Crystal, Space group, Case, Method, Remark, Result, experiment
SnZn2SeS3, "Cm, monoclinic", -, PBEsol, -, optical absorption threshold at 10 per micron 2.243 eV; reflectivity at 589 nm 26.72 %; real part of the complex refractive index at 589 nm 3.086; k (589 nm) 0.389; real part of the complex refractive index at 193 nm 2.269; k (193 nm) 2.042, -
Bi2SnO5, Cmc21, -, HSE06, -, optical absorption threshold at 10 per micron 4.192 eV; reflectivity at 589 nm 14.76 %; real part of the complex refractive index at 589 nm 2.247; k (589 nm) 0.000; real part of the complex refractive index at 193 nm 2.192; k (193 nm) 1.161, -
SnGe2C4Si, I-4, -, HSE12, -, optical absorption threshold at 10 per micron 4.594 eV; reflectivity at 589 nm 21.87 %; real part of the complex refractive index at 589 nm 2.757; k (589 nm) 0.000; real part of the complex refractive index at 193 nm 4.186; k (193 nm) 1.761, -
zinc blende scandium mononitride, -, -, HSE06, -, optical absorption threshold at 10 per micron 3.821 eV; reflectivity at 589 nm 16.94 %; real part of the complex refractive index at 589 nm 2.399; k (589 nm) 0.000; real part of the complex refractive index at 193 nm 3.114; k (193 nm) 1.309, ScN (Fm-3m): refractive index 2.46
Al2Ga4BiScN8, "Pm, monoclinic", -, BEEF-vdW, -, optical absorption threshold at 10 per micron 1.925 eV; reflectivity at 589 nm 24.51 %; real part of the complex refractive index at 589 nm 2.790; k (589 nm) 0.647; real part of the complex refractive index at 193 nm 2.067; k (193 nm) 1.917, -
ordered GeSe0.25Te0.75, "Pm, monoclinic", -, B3PW91, doubtful, optical absorption threshold at 10 per micron 1.340 eV; reflectivity at 589 nm 66.58 %; real part of the complex refractive index at 589 nm 7.145; k (589 nm) 4.379; real part of the complex refractive index at 193 nm 1.429; k (193 nm) 2.063, -
SnMgPbSe3, "C2, monoclinic", -, PBEsol, doubtful: it relaxed to a cell whose proportions differ from the given one's by over 8%, optical absorption threshold at 10 per micron 1.388 eV; reflectivity at 589 nm 52.43 %; real part of the complex refractive index at 589 nm 5.370; k (589 nm) 2.140; real part of the complex refractive index at 193 nm 1.498; k (193 nm) 2.008, -
NbTaCd2O7, "Cm, monoclinic", -, r²SCAN, -, optical absorption threshold at 10 per micron 4.228 eV; reflectivity at 589 nm 11.77 %; real part of the complex refractive index at 589 nm 2.045; k (589 nm) 0.000; real part of the complex refractive index at 193 nm 2.228; k (193 nm) 0.793, -
GaIn3Sr2S8, "P222, orthorhombic", -, r²SCAN, -, optical absorption threshold at 10 per micron 3.573 eV; reflectivity at 589 nm 18.07 %; real part of the complex refractive index at 589 nm 2.479; k (589 nm) 0.000; real part of the complex refractive index at 193 nm 2.489; k (193 nm) 1.875, -
Na10CuAgAs4, P2/m, -, r²SCAN, -, optical absorption threshold at 10 per micron 1.896 eV; reflectivity at 589 nm 33.77 %; real part of the complex refractive index at 589 nm 3.548; k (589 nm) 0.864; real part of the complex refractive index at 193 nm 0.941; k (193 nm) 1.760, -
AgNa3Ra2Si2S8, "P2, monoclinic", -, HSE12s, doubtful: the result may have an error that comes from the set-up or the analysis, optical absorption threshold at 10 per micron 4.417 eV, -
ZnSbI, P21/m, -, mTASK, -, optical absorption threshold at 10 per micron 2.742 eV; reflectivity at 589 nm 21.09 %; real part of the complex refractive index at 589 nm 2.698; k (589 nm) 0.026; real part of the complex refractive index at 193 nm 1.824; k (193 nm) 1.467, -
cotunnite-type zirconium oxide, -, -, rMS-RPBEl, -, optical absorption threshold at 10 per micron 4.825 eV; reflectivity at 589 nm 18.53 %; real part of the complex refractive index at 589 nm 2.512; k (589 nm) 0.000; real part of the complex refractive index at 193 nm 3.312; k (193 nm) 1.255, ZrO2 (phase not stated): refractive index 2.1 (at 633 nm)
aluminium carbide, "C2/m, monoclinic", -, HSE06, -, optical absorption threshold at 10 per micron 4.227 eV; reflectivity at 589 nm 21.44 %; real part of the complex refractive index at 589 nm 2.725; k (589 nm) 0.000; real part of the complex refractive index at 193 nm 2.916; k (193 nm) 2.267, "Al4C3 (phase not stated): refractive index 2.7 (at 589 nm, hexagonal)"
Pb4Rh4TiHf3Li4, "P-43m, cubic", -, r²SCAN, -, optical absorption threshold at 10 per micron 1.663 eV; reflectivity at 589 nm 54.70 %; real part of the complex refractive index at 589 nm 5.637; k (589 nm) 2.393; real part of the complex refractive index at 193 nm 1.025; k (193 nm) 2.560, -
Mg2ZrTiO6, R3, -, PBEsol, -, optical absorption threshold at 10 per micron 3.824 eV; reflectivity at 589 nm 15.32 %; real part of the complex refractive index at 589 nm 2.286; k (589 nm) 0.000; real part of the complex refractive index at 193 nm 2.107; k (193 nm) 1.128, -
ordered Hf0.5Zr0.5S2, "C2/c, monoclinic", -, rev-vdW-DF2, -, optical absorption threshold at 10 per micron 1.758 eV; reflectivity at 589 nm 43.53 %; real part of the complex refractive index at 589 nm 4.222; k (589 nm) 1.624; real part of the complex refractive index at 193 nm 2.083; k (193 nm) 2.147, -
SrGe2O5, "P-1, triclinic", -, HSE06, -, optical absorption threshold at 10 per micron 5.459 eV; reflectivity at 589 nm 9.710 %; real part of the complex refractive index at 589 nm 1.905; k (589 nm) 0.000; real part of the complex refractive index at 193 nm 2.196; k (193 nm) 0.331, -
Si4As3NO2, "P1, triclinic", -, B3LYP, -, optical absorption threshold at 10 per micron 3.549 eV; reflectivity at 589 nm 20.70 %; real part of the complex refractive index at 589 nm 2.670; k (589 nm) 0.000; real part of the complex refractive index at 193 nm 2.288; k (193 nm) 1.846, -
β-beryllia, -, "Ge replacing Be, 1 out of 16", r²SCAN, -, optical absorption threshold at 10 per micron 4.265 eV; reflectivity at 589 nm 8.268 %; real part of the complex refractive index at 589 nm 1.807; k (589 nm) 0.000; real part of the complex refractive index at 193 nm 1.796; k (193 nm) 0.057, -
NbTaGa2Sr2O10, "P-1, triclinic", -, MS1, -, optical absorption threshold at 10 per micron 4.419 eV; reflectivity at 589 nm 12.63 %; real part of the complex refractive index at 589 nm 2.102; k (589 nm) 0.000; real part of the complex refractive index at 193 nm 1.738; k (193 nm) 1.048, -
Sb2SSe2, "C2/m, monoclinic", -, r2SCAN+D3(BJ), -, optical absorption threshold at 10 per micron 1.234 eV; reflectivity at 589 nm 54.99 %; real part of the complex refractive index at 589 nm 5.226; k (589 nm) 2.771; real part of the complex refractive index at 193 nm 0.983; k (193 nm) 1.604, -
SnSr4S5, "I4/m, tetragonal", -, TASK, -, optical absorption threshold at 10 per micron 2.281 eV; real part of the complex refractive index at 193 nm 1.496; k (193 nm) 1.135, -
HfSSe, P21/m, -, HSEsol, -, optical absorption threshold at 10 per micron 2.288 eV; reflectivity at 589 nm 33.39 %; real part of the complex refractive index at 589 nm 3.732; k (589 nm) 0.138; real part of the complex refractive index at 193 nm 2.508; k (193 nm) 1.750, -
selenium(IV) oxide, "Pmc2_1, orthorhombic", -, GW (G₀W₀@r2SCAN), -, optical absorption threshold at 10 per micron 6.320 eV; reflectivity at 589 nm 10.56 %; real part of the complex refractive index at 589 nm 1.963; k (589 nm) 0.000; real part of the complex refractive index at 193 nm 3.149; k (193 nm) 0.322, SeO2 (P42/mbc): refractive index 1.76 (at 589 nm)
CuLaS2, "R-3m, rhombohedral", -, HSE06, -, optical absorption threshold at 10 per micron 3.600 eV; reflectivity at 589 nm 16.91 %; real part of the complex refractive index at 589 nm 2.397; k (589 nm) 0.000; real part of the complex refractive index at 193 nm 2.277; k (193 nm) 1.254, -
NaTePO5, "P-1, triclinic", -, LC-ωPBE, -, optical absorption threshold at 10 per micron 10.55 eV; reflectivity at 589 nm 5.036 %; real part of the complex refractive index at 589 nm 1.579; k (589 nm) 0.000; real part of the complex refractive index at 193 nm 1.669; k (193 nm) 0.000, -
ordered Ge1.5Si1.5N4, "P-6, hexagonal", "C replacing Ge, 1 out of 6", PBEsol, -, optical absorption threshold at 10 per micron 4.597 eV; reflectivity at 589 nm 15.48 %; real part of the complex refractive index at 589 nm 2.297; k (589 nm) 0.000; real part of the complex refractive index at 193 nm 2.708; k (193 nm) 0.866, -
silver aluminum disulfide, "P3m1, trigonal", -, LAK, -, optical absorption threshold at 10 per micron 3.274 eV; reflectivity at 589 nm 21.16 %; real part of the complex refractive index at 589 nm 2.703; k (589 nm) 0.000; real part of the complex refractive index at 193 nm 2.741; k (193 nm) 1.530, "AgAlS2 (chalcopyrite, I-42d): refractive index 2.3"
scandium orthoarsenate, "P2_1/c, monoclinic", -, r²SCAN, -, optical absorption threshold at 10 per micron 4.169 eV; reflectivity at 589 nm 13.61 %; real part of the complex refractive index at 589 nm 2.169; k (589 nm) 0.000; real part of the complex refractive index at 193 nm 2.310; k (193 nm) 1.040, -
AlGaSeSTe, Cc, -, mBJ, -, optical absorption threshold at 10 per micron 3.237 eV; reflectivity at 589 nm 19.08 %; real part of the complex refractive index at 589 nm 2.551; k (589 nm) 0.000; real part of the complex refractive index at 193 nm 2.161; k (193 nm) 1.889, -
Al2MgGeN4, "Amm2, orthorhombic", -, HSE06, -, optical absorption threshold at 10 per micron 5.084 eV; reflectivity at 589 nm 13.03 %; real part of the complex refractive index at 589 nm 2.130; k (589 nm) 0.000; real part of the complex refractive index at 193 nm 2.592; k (193 nm) 0.366, -